Relaxed structures from a DFT study of the reaction OH* + H* → H2O(g) (recombinative desorption) at two neighbouring top atoms (In-OH and In-H) on otherwise H-covered InN(0001)

They can include metastable forms and reference structures, such as a clean host or a free molecule. Learned potentials proposed many of the starting structures, and made any amorphous part.

A slab (B3F9H18In48N48O), relaxed in r2SCAN+rVV10 with the first 45 atoms held:
127
Lattice="12.2549 0 0 -6.1275 10.6131 0 0 0 27.5" pbc="T T F"
F 3.507 1.156 6
F 9.5 2.459 6
F -0.753 3.46 6
F -2.62 4.693 6
F 3.373 5.997 6
F 5.375 6.998 6
F 3.507 8.231 6
F -2.754 9.535 6
F -0.753 10.536 6
B 4.085 0 6.457
B -2.042 3.538 6.457
B 4.085 7.075 6.457
H 10.213 0 6.987
H 1.021 1.769 6.987
H 7.149 1.769 6.987
H 4.085 3.538 6.987
H 1.021 5.307 6.987
H 7.149 5.307 6.987
H -2.043 7.075 6.987
H -5.106 8.844 6.987
H 1.021 8.844 6.987
N 4.085 0 7.997
N 10.213 0 7.997
N 1.021 1.769 7.997
N 7.149 1.769 7.997
N -2.042 3.538 7.997
N 4.085 3.538 7.997
N 1.021 5.307 7.997
N 7.149 5.307 7.997
N -2.043 7.075 7.997
N 4.085 7.075 7.997
N -5.106 8.844 7.997
N 1.021 8.844 7.997
In 2.042 0 8.685
In 8.17 0 8.685
In -1.021 1.769 8.685
In 5.106 1.769 8.685
In 2.042 3.538 8.685
In 8.17 3.538 8.685
In -1.021 5.307 8.685
In 5.106 5.307 8.685
In -4.085 7.075 8.685
In 2.042 7.075 8.685
In -1.021 8.844 8.685
In 5.106 8.844 8.685
N 5.11 1.774 10.847
N 11.231 1.766 10.847
N 2.038 3.538 10.827
N 8.172 3.552 10.843
N -1.022 5.32 10.85
N 5.108 5.307 10.848
N -4.081 7.076 10.833
N -1.017 8.833 10.837
N 5.111 8.84 10.85
N -4.098 10.609 10.837
N 2.045 10.598 10.822
N 2.04 7.081 10.853
In 1.021 1.765 11.544
In 7.169 1.766 11.515
In 4.08 3.543 11.542
In 1.02 5.31 11.543
In -2.049 10.6 11.525
In 4.084 10.607 11.544
In -2.038 3.545 11.557
In 7.147 5.314 11.556
In -2.044 7.085 11.571
In 4.084 7.074 11.568
In -5.104 8.84 11.559
In 1.01 8.846 11.565
N 7.201 1.755 13.648
N 1.024 1.765 13.688
N 4.066 3.533 13.696
N -2.033 3.551 13.742
N 1.023 5.306 13.692
N 7.142 5.319 13.711
N -2.049 7.102 13.725
N -5.093 8.836 13.705
N 0.996 8.859 13.716
N -2.057 10.597 13.682
N 4.08 10.598 13.69
N 4.085 7.066 13.764
In 5.149 1.751 14.278
In 2.033 0 14.421
In 11.245 1.735 14.382
In 2.017 3.533 14.419
In 8.141 3.537 14.385
In 5.115 5.263 14.416
In -1.004 5.354 14.403
In 1.998 7.086 14.4
In 5.133 8.868 14.405
In 2.049 10.607 14.447
In -4.085 7.077 14.47
In -1.034 8.863 14.477
N 5.244 1.766 16.384
N 11.238 1.732 16.546
N 2.011 0.009 16.567
N 2.009 3.531 16.561
N 8.156 3.557 16.553
N 5.091 5.226 16.644
N -0.991 5.365 16.58
N 1.991 7.088 16.569
N 8.161 7.063 16.596
N 5.131 8.852 16.576
N 2.066 10.599 16.568
N -1.05 8.901 16.65
In -2.022 3.551 16.885
In 4.068 7.067 16.912
In 4.072 0.138 17.147
In 4.06 3.37 17.138
In 1.015 1.764 17.402
In 7.19 1.752 17.353
In 1.039 5.3 17.406
In 7.174 5.311 17.426
In -2.067 7.11 17.426
In -5.081 8.837 17.403
In 1.016 8.886 17.417
In 4.07 10.605 17.403
O 3.792 1.762 18.642
H 0.833 1.821 19.131
H 7.121 1.817 19.082
H 1.122 5.275 19.138
H 1.059 8.822 19.148
H -5.085 8.886 19.136
H 4.132 10.603 19.132
H 7.096 5.248 19.156
H -2.034 7.034 19.157
H 3.165 1.761 19.375

A slab (B3F9H16In48N48), relaxed in r2SCAN+rVV10 with the first 45 atoms held:
124
Lattice="12.2549 0 0 -6.1275 10.6131 0 0 0 27.5" pbc="T T F"
F 3.507 1.156 6
F 9.5 2.459 6
F -0.753 3.46 6
F -2.62 4.693 6
F 3.373 5.997 6
F 5.375 6.998 6
F 3.507 8.231 6
F -2.754 9.535 6
F -0.753 10.536 6
B 4.085 0 6.457
B -2.042 3.538 6.457
B 4.085 7.075 6.457
H 10.213 0 6.987
H 1.021 1.769 6.987
H 7.149 1.769 6.987
H 4.085 3.538 6.987
H 1.021 5.307 6.987
H 7.149 5.307 6.987
H -2.043 7.075 6.987
H -5.106 8.844 6.987
H 1.021 8.844 6.987
N 4.085 0 7.997
N 10.213 0 7.997
N 1.021 1.769 7.997
N 7.149 1.769 7.997
N -2.042 3.538 7.997
N 4.085 3.538 7.997
N 1.021 5.307 7.997
N 7.149 5.307 7.997
N -2.043 7.075 7.997
N 4.085 7.075 7.997
N -5.106 8.844 7.997
N 1.021 8.844 7.997
In 2.042 0 8.685
In 8.17 0 8.685
In -1.021 1.769 8.685
In 5.106 1.769 8.685
In 2.042 3.538 8.685
In 8.17 3.538 8.685
In -1.021 5.307 8.685
In 5.106 5.307 8.685
In -4.085 7.075 8.685
In 2.042 7.075 8.685
In -1.021 8.844 8.685
In 5.106 8.844 8.685
N 2.045 3.537 10.84
N 8.169 3.538 10.848
N -1.026 5.312 10.847
N -4.083 7.075 10.826
N 2.038 7.082 10.848
N -1.017 8.837 10.847
N 5.107 8.848 10.848
N 2.042 10.611 10.826
N -1.02 1.767 10.853
N 5.109 1.775 10.856
N 5.108 5.303 10.859
N -4.092 10.611 10.852
In 1.019 1.766 11.548
In 7.159 1.766 11.54
In 1.016 5.314 11.529
In 7.158 5.309 11.541
In 4.081 7.08 11.55
In 7.148 8.835 11.542
In -2.041 10.607 11.539
In 4.079 10.611 11.543
In -2.042 3.541 11.555
In 4.086 3.537 11.559
In -2.047 7.078 11.551
In 1.02 8.851 11.55
N 1.02 1.766 13.722
N 7.173 1.755 13.695
N 4.08 3.534 13.749
N 1.01 5.32 13.683
N 7.17 5.317 13.697
N -2.056 7.081 13.704
N 4.078 7.085 13.75
N 7.152 8.821 13.695
N 1.023 8.861 13.704
N -2.041 10.599 13.733
N 4.069 10.607 13.697
N -2.043 3.542 13.753
In 11.224 1.737 14.38
In 5.145 1.754 14.353
In 8.139 3.536 14.401
In 2.007 3.562 14.377
In -1.014 5.343 14.398
In 5.144 5.313 14.354
In 2.002 7.085 14.393
In -1.004 8.813 14.408
In 5.127 8.879 14.394
In -4.104 10.586 14.372
In -4.079 7.076 14.462
In 2.047 10.608 14.461
N 11.233 1.73 16.595
N 5.166 1.762 16.575
N 8.142 3.539 16.579
N 2.005 3.585 16.581
N 5.147 5.303 16.581
N -1.004 5.355 16.578
N 1.992 7.088 16.572
N 8.169 7.064 16.593
N -1 8.814 16.584
N 5.122 8.872 16.572
N -4.117 10.571 16.58
N 2.051 10.611 16.592
In -2.035 3.558 16.928
In 4.062 7.093 16.907
In 4.078 3.523 16.983
In -2.041 10.596 16.98
In 1.039 1.766 17.171
In 7.208 1.75 17.427
In 1 5.348 17.434
In 7.191 5.319 17.43
In -2.068 7.087 17.421
In 7.14 8.79 17.424
In 1.027 8.875 17.422
In 4.058 10.588 17.429
H 7.129 1.805 19.159
H 1.043 5.34 19.168
H 7.094 5.263 19.161
H -2.028 7.071 19.156
H 1.026 8.825 19.156
H 7.111 8.836 19.159
H 4.115 10.594 19.163
